DFT results

Within DFT-LDA, Y4Te3Se2S2 (No. 5) (remark: doubtful: it includes the strain energy of another functional's geometry) is found to have a formation energy referenced to the C2/m phases of Y4Te3S4 and Y4Te3Se4 of 13.02 meV atom⁻¹.
Y4Te3SeS3 (No. 5) was studied in MACE-MPA-0 (machine-learned potential) (remark: doubtful: the cell and its end members may not have kept one structure), where its formation energy referenced to the C2/m phases of Y4Te3S4 and Y4Te3Se4 equals 3.274 meV atom⁻¹.